Computed values

| compound | system | theory | remark | interatomic distance from the attacked Al center to the leaving-group O [Å] | distance between the attacked Al and the S of the molecule [Å] | separation of the migrating hydrogen from the molecule-derived sulfur [Å] | interatomic distance between the departing O and the migrating H [Å] |
|---|---|---|---|---|---|---|---|
| glassy Al₂O₃ | reaction Al-O + H2S → Al-SH + H-O of one molecule with one Al-O bond, at one 1.88 Å bond picked for a low transition state and for a low product, with the attacked Al bonded to 5 O, and the leaving O to 3 Al at angles of 94° and 131° to the bond, with the molecule beside it, before it reacts | r2SCAN+rVV10 | a learned potential made the glass; other bonds change too | 1.90 | 2.81 | 1.33 | 2.41 |